Q: What does DFT-r2SCAN give for a Po-for-Te substitution (PoTe) in a sheet of Ti<sub>2</sub>TeSe<sub>6</sub> (1 out of 5)?
A: The E<sub>vac</sub> − E<sub>VBM</sub> is 5.6 eV.

Q: What does SevenNet-0 (machine-learned potential) give for LiMgBN2 (I-4m2)?
A: The formation energy is -1.0 eV atom⁻¹.

Q: What does DFT-PBEsol give for the (11-20) face of UCu<sub>2</sub>P<sub>2</sub> (No. 164) (thickness t = 3.8 Å)?
A: The work function φ is 3.9 eV.

Q: What does DFT-PBEsol give for the (100) surface of BeCd3S4 (I-42m) (11.2 Å film)?
A: The E<sub>vac</sub> − E<sub>VBM</sub> is 6.2 eV.

Q: What does DFT-HSE06 give for a Br-for-I substitution (BrI) in a sheet of NbO<sub>2</sub>I (with 25% bromine) (remark: doubtful)?
A: The E<sub>vac</sub> − E<sub>CBM</sub> is 4.6 eV.

Task: estimate the DFT-PBEsol result for Nb<sub>4</sub>CrN<sub>5</sub> (No. 87).
Answer: magnetic moment per atom 0.3 μ_B/atom

Task: estimate the DFT-HSE06 result for the (001) face of La<sub>5</sub>Ga<sub>2</sub> (No. 15) (thickness t = 8.7 Å).
Answer: density of states N(E) averaged over approximately E<sub>F</sub> ± 0.2 eV 0.909 states/eV per atom

Q: What does DFT-r2SCAN give for the (001) face of U<sub>2</sub>RhC<sub>2</sub> (No. 139) (thickness t = 12.3 Å) (remark: doubtful)?
A: The work function φ is 3.3 eV.

Q: What does HISS give for the (010) face of Pb<sub>3</sub>CdSeTe<sub>3</sub> (No. 38) (thickness t = 13.2 Å) (remark: doubtful: the cell's symmetry or starting geometry may have kept it from a lower structure)?
A: The calculated E<sub>gap</sub> is 0.7 eV.

Task: estimate the DFT (LDA) result for the (110) face of TiRhAs (No. 216) (thickness t = 6.2 Å) (remark: doubtful: it includes the strain energy of another functional's geometry).
Answer: γ<sub>surf</sub> 2.1 J m⁻²

Task: estimate the r2SCAN+rVV10 result for neutral interstitial S (S<sub>i</sub>) in Ta<sub>3</sub>WS<sub>7</sub>Se (No. 8) (36 atoms/cell).
Answer: density of states N(E) averaged over approximately E<sub>F</sub> ± 0.4 eV 0.473 states/eV per atom

Task: estimate the DFT-HSE06 result for the (111) face of Ra<sub>2</sub>Sn (No. 225) (thickness t = 14.7 Å).
Answer: E<sub>vac</sub> − E<sub>CBM</sub> 2.0 eV